formula	space group	case	method	remark	total energy with respect to the Pnma structure [meV per atom]
cotunnite-type stannous chloride	Pnma, No. 62	initial space group P21/c	r²SCAN+rVV10	-	0.01
mercuric chloride	Fm-3m, No. 225	-	rVV10	doubtful: it includes the strain energy of another functional's geometry	184.5
CaCd	Fd-3m, No. 227	-	rVV10	doubtful: it includes the strain energy of another functional's geometry	86.10
carbon diselenide	Pa-3, No. 205	-	HSE06	doubtful: it includes the strain energy of another functional's geometry	-1.90
TaNiGe	P-62m, No. 189	-	HSE06	doubtful: it includes the strain energy of another functional's geometry	88.66
cesium lead bromide	R-3c, No. 167	-	r²SCAN-L	-	15.85
BiSF	P6₃mc, No. 186	-	rSCAN	doubtful: it includes the strain energy of another functional's geometry	47.17
ZrPdSi	P6₃mc, No. 186	-	rSCAN	doubtful: it includes the strain energy of another functional's geometry	131.0
dinickel germanide	P4/nmm, No. 129	-	AM05	doubtful: it includes the strain energy of another functional's geometry	63.11
NaTi₂O₄	Imm2, No. 44	-	PBEsol+SOC	doubtful: it includes the strain energy of another functional's geometry	84.19
tetragonal CaTiO3	I4/mcm	-	PBEsol	-	17.80
FeAl	R-3m	-	MACE-MPA-0 (machine-learned potential)	not the ground state	99.92